Calculated properties

Within DFT-r2SCAN, RbBe₂B₂O₄(BO₃) (space group Pmn2₁) is found to have a Rb 4p electron count per atom (filled states) of 6.0, a VBM-referenced center of mass of the occupied Rb 4p partial DOS of -8.38 eV, a B 2p electron count per atom (filled states) of 1.1, a VBM-referenced center of mass of the occupied B 2p partial DOS of -4.59 eV, an O 2p electron count per atom (filled states) of 5.0 and a VBM-referenced center of mass of the occupied O 2p partial DOS of -2.86 eV.
Within r2SCAN+SOC, alpha-PbO2-type GeO₂ is found to have a r2SCAN+SOC band gap of 2.81 eV. Experiment gives GeO2 (amorphous) an optical gap of 5.6 eV (absorption edge, fused glass).